## β-Si3N4(0001) surface with 6.0 NH2/nm² and 6.0 NH/nm², reaction N-Ti(NH2)2(NMe2)* + NH3 → N-Ti(NH2)3* + HNMe2 (co-reactant's ligand exchange; following N-H* + Ti(NMe2)4 → N-Ti(NMe2)3* + HNMe2 and then N-Ti(NMe2)3* + NH3 → N-Ti(NH2)(NMe2)2* + HNMe2 and then N-Ti(NH2)(NMe2)2* + NH3 → N-Ti(NH2)2(NMe2)* + HNMe2; the grafted Ti is bonded to one NH of the surface), computational cell spanning 1.50 nm^2
r2SCAN+rVV10 results
highest occupied level of the slab (after the step, with any gaseous product gone, relative to vacuum): -4.31 eV
lowest unoccupied level of the slab (after the step, with any gaseous product gone, relative to vacuum): -1.35 eV
change in the cell's outward dipole (after the step, with any gaseous product gone, from the surface before the step): 0.10 e Å

## H-terminated Ge(111) (one H per surface Ge atom), etch step (*Ge)GeHF2 + H2O(g) → *GeH + GeHF2(OH)(g) (H2O breaking the last Ge-Ge back bond), lateral cell size: 1.25 nm²
r2SCAN+rVV10 results
remark: its k-points omit Γ, so the gap may be too wide
highest occupied level of the slab (before the step, relative to vacuum): -5.08 eV
lowest unoccupied level of the slab (before the step, relative to vacuum): -3.60 eV
highest occupied level of the slab (after the step, with any gaseous product gone, relative to vacuum): -4.69 eV

## OH-terminated α-cristobalite SiO2(101) with 4.9 OH nm⁻² as single silanols, reaction Al-O-H* + Sn(NMe2)4 → Al-O-Sn(NMe2)3* + HNMe2 (next cycle's ligand exchange; following O-H* + AlMe3 → O-AlMe2* + CH4 and then O-AlMe2* + H2O → O-AlMe(OH)* + CH4 and then O-AlMe(OH)* + H2O → O-Al(OH)2* + CH4; the grafted Al is bonded to one O and one OH of the surface), computational cell spanning 1.63 nm^2
r2SCAN+rVV10 results
remark: the starting surface has a lower form
highest occupied level of the slab (before the step, relative to vacuum): -7.56 eV
lowest unoccupied level of the slab (before the step, relative to vacuum): -1.39 eV
change in the cell's outward dipole (at the transition state, from the surface before the step): 0.82 e Å

## slab of Si0.5Ge0.5(100) with OH and H bonded to the Si and Ge atoms of each dimer, respectively, on alternating sides of the row, etch step (*Ge)2(*GeH)Si(OH) + HCl(g) → (*Ge)2SiCl(OH) + *GeH2 (HCl breaking the Si-Ge dimer bond), Si site, starting coordination 1 O (1.66 Å) + 3 Ge (2.39, 2.39, 2.46 Å), rupture of the 2.46 Å bond, lateral cell area 1.22 nm²
r2SCAN+rVV10 results
remark: its k-points omit Γ, so the gap may be too wide; one random arrangement of the alloy
highest occupied level of the slab (before the step, relative to vacuum): -4.72 eV
lowest unoccupied level of the slab (before the step, relative to vacuum): -3.24 eV
highest occupied level of the slab (after the step, with any gaseous product gone, relative to vacuum): -4.81 eV
lowest unoccupied level of the slab (after the step, with any gaseous product gone, relative to vacuum): -3.29 eV